{"compound": "4H-silicon carbide", "space_group": "P63mc, no. 186", "system": "Mo atom occupying a Si lattice site, 4H polytype, charge -1, spin 3/2, on the quasi-cubic site of Si, about Cs symmetry, nucleus: Si with 4 C at 1.85 to 1.91 Å, 3.06 Å from the atom with the most spin, mean of 3 alike", "method": "PBEsol on HSE06 geometries", "remark": "the isotropic part lacks core polarization", "²⁹Si Fermi contact term [MHz]": -19.2, "anisotropic part b of the silicon-29 hyperfine interaction (where A∥ = a + 2b) [MHz]": -0.88}
{"compound": "c-silicon", "system": "pair made of a substitutional S atom and N in an interstitial position, charge 0, spin 1/2, about Cs symmetry, nucleus: Si with 1 N at 1.77 Å and 3 Si at 2.24 to 2.34 Å, 4.38 Å from the atom with the most spin", "method": "r²SCAN on HSE06 geometries", "remark": "the cell is far too small for this state; the isotropic part lacks core polarization", "²⁹Si Fermi contact term [MHz]": -47.1, "anisotropic part b of the silicon-29 hyperfine interaction (where A∥ = a + 2b) [MHz]": -1.18}